Simulation summary

formula & space group & case & theory & remark & result \\
\hline
SnSi$_3$Ge$_4$ & #156 & - & WC & - & density of states within about 0.2 eV of the Fermi energy 0.105 states/eV per atom \\
YSc2Rh3 & P4/mmm & - & r²SCAN & doubtful & density of states within about 0.2 eV of the Fermi energy 0.326 states/eV per atom \\
ReFeCo & #156 & - & HSE06 & - & density of states within about 0.2 eV of the Fermi energy 0.484 states/eV per atom; spin polarization P close to the Fermi level -27.61 %; highest spin moment of any atom 3.387 μ_B \\
Sn$_2$Te$_3$ & #166 & - & r2SCAN+rVV10 & - & density of states within about 0.2 eV of the Fermi energy 0.478 states/eV per atom \\
PbP & #164 & - & rVV10 & doubtful & density of states within about 0.2 eV of the Fermi energy 0.599 states/eV per atom \\
BaPdInZn$_2$ & #107 & in the BaPdInSn$_2$ lattice & HSE06 & - & density of states within about 0.2 eV of the Fermi energy 0.614 states/eV per atom \\
RePt8 & I4/mmm & - & HSE06 & - & density of states within about 0.2 eV of the Fermi energy 0.799 states/eV per atom \\
Pt$_2$CuAl & #99 & - & r²SCAN & - & density of states within about 0.2 eV of the Fermi energy 0.319 states/eV per atom; mean Fermi velocity ⟨v$_F$⟩ 5.616 10⁵ m/s; free-carrier plasma energy averaged over all directions 4.888 eV; Drude plasma frequency for light polarized in the basal plane 5.584 eV; Drude plasma energy ħω_p along the c axis 3.054 eV; directionally averaged resistivity–mean free path product 13.69 10⁻¹⁶ Ω m² \\